Task: estimate the phonons at Γ and the response to a field (r2SCAN+rVV10) result for YBiBr6 (R3, #146) (temperature: 300, bands: hse06, carriers: holes, doping: 19).
Answer: DC dielectric constant specified in the AMSET settings 8.2 and effective polar phonon energy 22 meV

Q: What does phonons at Γ and the response to a field (r2SCAN) give for ordered Mg0.5Hg0.5O (R-3m, #166) (temperature: 300, bands: hse06, carriers: holes, doping: 19)?
A: The DC dielectric constant specified in the AMSET settings is 8.2 and the effective polar phonon energy is 64 meV.

Q: What does phonons at Γ and the response to a field (r2SCAN) give for LiRhSeS (P3m1, #156) (temperature: 300, bands: hse06, carriers: holes, doping: 19)?
A: The DC dielectric constant specified in the AMSET settings is 17.9 and the effective polar phonon energy is 39 meV.

Q: What does phonons at Γ and the response to a field (r2SCAN+D4) give for AuAlTe2 (Ibam, #72) (temperature: 300, carriers: electrons, doping: 19)?
A: The DC dielectric constant specified in the AMSET settings is 9.3 and the effective polar phonon energy is 36 meV.

Q: What does phonons at Γ and the response to a field (r2SCAN+rVV10) give for ordered Hg0.2Zn0.8Te (I-4, #82) (temperature: 300, bands: hse06, carriers: electrons, doping: 19)?
A: The DC dielectric constant specified in the AMSET settings is 12.1 and the effective polar phonon energy is 18 meV.

Task: estimate the phonons at Γ and the response to a field (r2SCAN+rVV10) result for Y2SiCl2 (R-3m, #166) (temperature: 600, bands: hse06, carriers: electrons, doping: 20).
Answer: DC dielectric constant specified in the AMSET settings 26.3 and effective polar phonon energy 33 meV

Q: What does phonons at Γ and the response to a field (r2SCAN) give for NaLiS (P4/nmm) (temperature: 300, bands: hse06, carriers: holes, doping: 19)?
A: The DC dielectric constant specified in the AMSET settings is 8.9 and the effective polar phonon energy is 37 meV.

Task: estimate the phonons at Γ and the response to a field (r2SCAN) result for delafossite CuScO2 (R-3m, #166) (temperature: 300, bands: hse06, carriers: holes, doping: 19).
Answer: DC dielectric constant specified in the AMSET settings 12.5 and effective polar phonon energy 67 meV

Task: estimate the phonons at Γ and the response to a field (r2SCAN) result for ZnBe2S3 (Pmn21) (temperature: 300, bands: hse06, carriers: holes, doping: 19).
Answer: DC dielectric constant specified in the AMSET settings 7.7 and effective polar phonon energy 56 meV

Task: estimate the phonons at Γ and the response to a field (r2SCAN+rVV10) result for rock-salt BaTe (Fm-3m, #225) (temperature: 300, bands: hse06, carriers: electrons, doping: 19).
Answer: DC dielectric constant specified in the AMSET settings 11.1 and effective polar phonon energy 17 meV

Task: estimate the phonons at Γ and the response to a field (r2SCAN) result for GeP2 (Pnma) (temperature: 300, bands: hse06, carriers: holes, doping: 19).
Answer: DC dielectric constant specified in the AMSET settings 9.0 and effective polar phonon energy 36 meV

Task: estimate the phonons at Γ and the response to a field (r2SCAN) result for CuBSeS (Cc) (temperature: 300, bands: hse06, carriers: holes, doping: 19).
Answer: DC dielectric constant specified in the AMSET settings 9.6 and effective polar phonon energy 50 meV

Task: estimate the phonons at Γ and the response to a field (r2SCAN) result for Be2GeO4 (I-42d, #122) (temperature: 300, bands: hse06, carriers: electrons, doping: 19).
Answer: DC dielectric constant specified in the AMSET settings 8.0 and effective polar phonon energy 79 meV

Task: estimate the phonons at Γ and the response to a field (r2SCAN) result for RbAuS (Cmcm, #63) (temperature: 300, bands: hse06, carriers: holes, doping: 19).
Answer: DC dielectric constant specified in the AMSET settings 8.4 and effective polar phonon energy 12 meV

Task: estimate the phonons at Γ and the response to a field (r2SCAN+rVV10) result for SnICl (Pnma, #62) (temperature: 300, bands: hse06, carriers: holes, doping: 19).
Answer: DC dielectric constant specified in the AMSET settings 39.2 and effective polar phonon energy 17 meV